Calculated properties

B5NaO9Pb [P2_1/c, No. 14], Dy-for-Na substitution (DyNa) by HSE06 (remark: further charges may be stable; 4f levels left out) => (2+/+) CTL above the VBM 4.61 eV, (2+/+) CTL below the CBM 1.34 eV, (+/0) CTL above the VBM 4.81 eV, (+/0) CTL below the CBM 1.14 eV
Rb2S4SrTh [P2/m, No. 10], Li-for-Sr substitution (LiSr) by HSE06 => (3+/+) CTL above the VBM 0.44 eV, (3+/+) CTL below the CBM 2.76 eV, (+/−) CTL above the VBM 1.08 eV, (+/−) CTL below the CBM 2.12 eV
CdCu2GeTe4 [I-42m, No. 121], Ge vacancy (VGe) by r2SCAN+rVV10 with HSE06 band edges (remark: further charges may be stable) => (2+/2−) CTL above the VBM 0.26 eV, (2+/2−) CTL below the CBM 0.43 eV, (2−/3−) CTL above the VBM 0.64 eV, (2−/3−) CTL below the CBM 0.05 eV
C3H12NNaO8P2 [P-1, No. 2], O vacancy (VO), site 2i at 0.4 0.34 0.58 by HSE06 => (0/2−) CTL above the VBM 5.54 eV, (0/2−) CTL below the CBM 1.13 eV
monoclinic zirconia [P2_1/c, No. 14], La-Si pair (LaZr–SiZr) by HSE06 (remark: the host may rearrange around La_Zr–Si_Zr(+1)) => (+/0) CTL above the VBM 0.53 eV, (+/0) CTL below the CBM 4.68 eV
γ-tellurium dioxide, interstitial Te (Te_i) by DD-RSH-CAM => (4+/2+) CTL above the VBM 2.22 eV, (4+/2+) CTL below the CBM 2.95 eV, (2+/0) CTL above the VBM 3.02 eV, (2+/0) CTL below the CBM 2.15 eV, (0/2−) CTL above the VBM 3.73 eV, (0/2−) CTL below the CBM 1.44 eV
sapphire (alumina), Mg-vacancy pair (MgAl–VO) by r²SCAN (remark: at or just beyond a band edge in HSE06) => (−/3−) CTL above the VBM 7.65 eV
diamond cubic silicon, As-Se pair (AsSi–SeSi) by r²SCAN => (+/0) CTL above the VBM 0.65 eV
monoclinic hafnium oxide [P2_1/c, No. 14], S-S pair (SO–SO) by HSE06 (remark: a level of S_O–S_O may be missing) => (4+/2+) CTL above the VBM 1.52 eV, (4+/2+) CTL below the CBM 4.17 eV, (2+/0) CTL above the VBM 2.46 eV, (2+/0) CTL below the CBM 3.23 eV, (0/−) CTL above the VBM 5.49 eV, (0/−) CTL below the CBM 0.19 eV
Mg3MoN4 [Pmn2_1, No. 31], Mo antisite on the N site (MoN), site 2a at 0 0.83 0.14 by HSE06 (remark: further charges may be stable) => (−/2−) CTL above the VBM 3.98 eV, (−/2−) CTL below the CBM 0.28 eV
Cd4OS3 [Pmn21], N on O's site by HSE06 => (0/−) CTL above the VBM 0.89 eV, (0/−) CTL below the CBM 0.87 eV
GeMg2N4Si [Pmn2_1, No. 31], Si vacancy (VSi) by HSE06 (remark: further charges may be stable) => (3−/4−) CTL above the VBM 3.64 eV, (3−/4−) CTL below the CBM 0.33 eV
GaSe2 [P1, No. 1], Cl-for-Se substitution (ClSe), site 1a at 0.5 0.89 0.24 by HSE06 => (+/−) CTL above the VBM 0.90 eV, (+/−) CTL below the CBM 0.70 eV
Bi2SSe2 [Pnma, No. 62], interstitial S (S_i) by r2SCAN+rVV10 with HSE06 band edges => (2+/0) CTL above the VBM 0.54 eV, (2+/0) CTL below the CBM 1.00 eV, (0/2−) CTL above the VBM 1.36 eV, (0/2−) CTL below the CBM 0.18 eV
BaCa5Te6 [C2/m], Li on Ca's site, site 2d at 0 0.5 0.5 by HSE06 (remark: further charges may be stable) => (0/−) CTL above the VBM 0.05 eV, (0/−) CTL below the CBM 2.21 eV
Cd2ZnTe3 [Cc], N on Te's site, site 4a at 0.12 0.43 0.36 by HSE06 => (0/−) CTL above the VBM 0.05 eV, (0/−) CTL below the CBM 1.71 eV
BiBO3 [P21/c], O vacancy, site 4e at 0.26 0.02 0.36 by HSE06 (remark: further charges may be stable) => (2+/0) CTL above the VBM 2.79 eV, (2+/0) CTL below the CBM 1.64 eV, (0/2−) CTL above the VBM 3.34 eV, (0/2−) CTL below the CBM 1.09 eV
Bi2Ca2Se5 [P-3m1, No. 164], N-for-Se substitution (NSe), site 2d at 1/3 2/3 0.41 by r2SCAN+rVV10 with HSE06 band edges (remark: further charges may be stable) => (0/−) CTL above the VBM 0.06 eV, (0/−) CTL below the CBM 1.38 eV
BaS3Te [Pnma, No. 62], interstitial S (S_i) by r2SCAN+rVV10 with HSE06 band edges (remark: further charges may be stable) => (2+/0) CTL above the VBM 0.67 eV, (2+/0) CTL below the CBM 2.01 eV, (0/−) CTL above the VBM 2.00 eV, (0/−) CTL below the CBM 0.68 eV, (−/2−) CTL above the VBM 2.07 eV, (−/2−) CTL below the CBM 0.61 eV
Ag2CaO4 [I4_1/a, No. 88], interstitial O (O_i) by HSE06 => (+/0) CTL above the VBM 0.61 eV, (+/0) CTL below the CBM 1.87 eV
magnesium silver antimonide [I-4c2, No. 120], interstitial Mg (Mg_i) by HSE06 (remark: further charges may be stable) => (2+/+) CTL above the VBM 0.28 eV, (2+/+) CTL below the CBM 0.01 eV, (+/0) CTL above the VBM 0.30 eV, (+/0) CTL below the CBM 0.00 eV
spinel zinc indium sulfide, interstitial In (In_i) by HSE06 => (3+/2+) CTL above the VBM 1.44 eV, (3+/2+) CTL below the CBM 0.92 eV, (2+/+) CTL above the VBM 1.57 eV, (2+/+) CTL below the CBM 0.80 eV, (+/0) CTL above the VBM 2.35 eV, (+/0) CTL below the CBM 0.01 eV
Ag8GeS6 [Pna2_1, No. 33], S vacancy (VS), site 4a at 0.12 0.27 -0.01 by DD-RSH-CAM (remark: further charges may be stable) => (2+/0) CTL above the VBM 0.55 eV, (2+/0) CTL below the CBM 1.21 eV
Ag2HgGeTe2Se2 [C2], Te vacancy by r2SCAN+rVV10 with HSE06 band edges (remark: further charges may be stable) => (2+/0) CTL above the VBM 0.20 eV, (2+/0) CTL below the CBM 0.37 eV
strontium yttrium oxide [Fd-3m, No. 227], interstitial H atom (H_i) by DD-RSH-CAM => (+/−) CTL above the VBM 5.00 eV, (+/−) CTL below the CBM 1.84 eV
FNa5Nd4O16Si4 [I-4, No. 82], Na vacancy (VNa), site 2a at 0 0 0 by r2SCAN with HSE06 band edges (remark: further charges may be stable; 4f levels left out) => (0/−) CTL above the VBM 1.30 eV, (0/−) CTL below the CBM 5.02 eV
orthorhombic lanthanum rhodate, Rh antisite on the La site (RhLa) by r2SCAN with HSE06 band edges => (0/−) CTL above the VBM 1.57 eV, (0/−) CTL below the CBM 0.57 eV
Ag2BaMgO8V2 [P-3, No. 147], Mo-for-vanadium substitution (Mo_V) by HSE06 => (+/0) CTL above the VBM 3.37 eV, (+/0) CTL below the CBM 1.06 eV, (0/−) CTL above the VBM 3.91 eV, (0/−) CTL below the CBM 0.52 eV
NaO8Ta3 [Ibam, No. 72], Mn-for-Ta substitution (MnTa), site 8j at 0.24 0.26 0 by r2SCAN with HSE06 band edges => (2−/3−) CTL above the VBM 3.63 eV, (2−/3−) CTL below the CBM 0.60 eV
Au3Bi4Y3 [I-43d, No. 220], Mg-for-Y substitution (MgY) by r2SCAN+rVV10 with HSE06 band edges => (0/−) CTL above the VBM 0.01 eV, (0/−) CTL below the CBM 0.74 eV
MgCd2Se2S [Cmc21], Al on Mg's site by r2SCAN+rVV10 with HSE06 band edges => (+/0) CTL above the VBM 2.43 eV, (+/0) CTL below the CBM 0.04 eV
c-boron nitride, interstitial H atom (H_i) by PBE0 => (+/0) CTL above the VBM 4.31 eV, (0/−) CTL above the VBM 4.35 eV